Rb3MgMn2F9 (P-3m1) | HSE | magnitude of the largest Mn magnetic moment within atomic spheres 4.28 μ_B
Cs2NaCrI6 (P-3m1) | HSE | magnitude of the largest Cr magnetic moment within atomic spheres 3.23 μ_B
Li3NiCo2O6 (C2/m) | HSE | magnitude of the largest Ni magnetic moment within atomic spheres 0.87 μ_B
AcMnGeO5 (C2/c) | HSE | magnitude of the largest Mn magnetic moment within atomic spheres 3.23 μ_B
Sr2CrUO6 (P2_1/c) | HSE | magnitude of the largest Cr magnetic moment within atomic spheres 2.47 μ_B | magnitude of the largest U magnetic moment within atomic spheres 0.86 μ_B
Na2NiCl2F2 (C2/m) | HSE | magnitude of the largest Ni magnetic moment within atomic spheres 1.69 μ_B
Mn3O4F2 (P-1) | HSE | magnitude of the largest Mn magnetic moment within atomic spheres 3.43 μ_B
SrCa7Mn6Ti2O23 (P1) | HSE | magnitude of the largest Mn magnetic moment within atomic spheres 3.21 μ_B
CsCuAlF6 (Pnma) | HSE | magnitude of the largest Cu magnetic moment within atomic spheres 0.84 μ_B
Ca3FeAlSi3O12 (Ia-3) | HSE | magnitude of the largest Fe magnetic moment within atomic spheres 4.09 μ_B
MnI2·2H2O (C2/m) | HSE | magnitude of the largest Mn magnetic moment within atomic spheres 4.18 μ_B
RbMnTiCl6 (C2/c) | HSE | magnitude of the largest Mn magnetic moment within atomic spheres 4.49 μ_B | magnitude of the largest Ti magnetic moment within atomic spheres 0.84 μ_B
CrPaRuO6 (P-31c) | HSE | magnitude of the largest Cr magnetic moment within atomic spheres 2.39 μ_B | magnitude of the largest Ru magnetic moment within atomic spheres 1.17 μ_B
RaCoF6 (P-1) | HSE | magnitude of the largest Co magnetic moment within atomic spheres 0.93 μ_B
RbNiRu2O8 (C2/m) | HSE | magnitude of the largest Ni magnetic moment within atomic spheres 1.63 μ_B | magnitude of the largest Ru magnetic moment within atomic spheres 0.60 μ_B | magnitude of the largest O magnetic moment within atomic spheres 0.16 μ_B
BiNiF6 (P312) | HSE | magnitude of the largest Ni magnetic moment within atomic spheres 1.67 μ_B | magnitude of the largest Bi magnetic moment within atomic spheres 0.14 μ_B